Simulation summary

Compound	Space group	System	Method	Remark	Result	experimental value
rock salt strontium sulfide	-	2 GPa	HSE06@PBE	-	calculated E_g (direct) 3.910 eV	SrS (NaCl structure, Fm-3m) at ambient pressure: smallest direct gap = 4.83 eV (2 K, at X)
A15 W3Si	-	-	r2SCAN	-	calculated electronic band gap 0.00 eV	band gap = 0 eV (A15, a metal, no gap)
B3 aluminum arsenide	-	+1% strain along the [001] axis, no transverse cell relaxation	PBE+D3(BJ)	doubtful	electron effective mass 0.32 m_e	unstrained AlAs (zincblende, F-43m): electron mass = 0.35 m_e (X minimum)
AlIn2PSb2	I-4m2	-	PET-OMat-S (machine-learned potential)	-	formation energy per atom -0.14 eV per atom	-